r²SCAN+rVV10 run on MnK2RbS4 (I-42m, no. 121) finished: electron density of states mass = 4.7 m_e, effective density of conduction states at 300 K = 2.6e+20 per cm³, distance to the next conduction band of its spin = 0.00 eV, hole mass = 9.1 m_e, hole density of states mass = 14 m_e, effective density of valence states at 300 K = 1.3e+21 per cm³
r²SCAN run on ZnAu5Ag6 (C2/m, no. 12) finished: mean interband ε2 from 800 to 2500 nm = 17
HSE run on Te2Se (Pnnm, no. 58) finished: calculated least direct gap = 0.61 eV, calculated band gap with spin-orbit coupling = 0.36 eV, calculated least direct gap with spin-orbit coupling = 0.36 eV
r²SCAN run on Rh12Ba2Si7 (P-6, no. 174) finished: colour CIELAB (L*) = 79, colour CIELAB (a*) = 1, colour CIELAB (b*) = 3, colour CIELAB (C*) = 3
r²SCAN+rVV10 run on CsCuPS3 (P21/c) finished: electron density of states mass = 2.1 m_e, effective density of conduction states at 300 K = 7.6e+19 per cm³, distance to the next conduction band = 0.01 eV, hole mass = 3.5 m_e, hole density of states mass = 3.3 m_e, effective density of valence states at 300 K = 1.5e+20 per cm³
r²SCAN run on Co2Fe6N (I4/mmm, no. 139) finished: site moments (Co) = 2.06 μB
r²SCAN run on Ru2CaGe2B (P4/mmm, no. 123) (remark: metallic, and in good metals electrons carry most of the heat) finished: electronic thermal conductivity by Wiedemann Franz at 300 K (PBEsol) = 18 W/(m K), bulk over shear modulus = 1.66, longitudinal sound speed = 6.14 km/s, transverse sound speed = 3.55 km/s, mean sound speed = 3.94 km/s, Debye temperature = 467 K, minimum lattice thermal conductivity = 1.2 W/(m K)
r²SCAN+rVV10 shifted to the HSE06 gap run on C12H20Ge2O2 (P21/c) finished: refractive index at 589 nm (at 4° from c) = 1.60, refractive index at 589 nm (along b) = 1.68, refractive index at 589 nm (nearly perpendicular to the bc plane) = 1.88
r²SCAN run on AuAs2 (Pnnm, no. 58) finished: field gradient Vzz (As) = 2.49 ×10²¹ V/m², field gradient's asymmetry (As) = 0.98, quadrupole coupling size (As) = 18.7 MHz, highest NQR line (As) = 10.8 MHz
r²SCAN run on Ca8N4Se (F-43m) finished: nearest neighbours (Ca–N) = 2.46 Å, nearest neighbours (Ca–Se) = 2.70 Å
r²SCAN+rVV10 run on C10H10F6N2PPd (P-1, no. 2) finished: electron mass (at 2° from b) = 7.0 m_e
r²SCAN run on Au4BiSb (F-43m) finished: absorption of a small sphere in water (400 to 700 nm) = 9.1 μm²/μm³, absorption of a small sphere in water (700 to 1350 nm) = 4.9 μm²/μm³
r²SCAN run on GaRuFeTa (F-43m, no. 216) finished: bulk modulus = 250 GPa
r²SCAN+U run on Co2VO7P (Cm, no. 8) finished: other spins edge below the valence band top = 0.09 eV, other spins edge above the conduction band bottom = 0.08 eV
r²SCAN+rVV10 run on VTa3Se8 (R-3m, no. 166) finished: calculated band gap with spin-orbit coupling = 0.00 eV
r²SCAN+rVV10 run on PbPdPaSe3 (P21/m) finished: nearest neighbours (Pd–Se) = 2.53 Å, nearest neighbours (Pa–Se) = 2.80 Å, nearest neighbours (Pb–Se) = 2.98 Å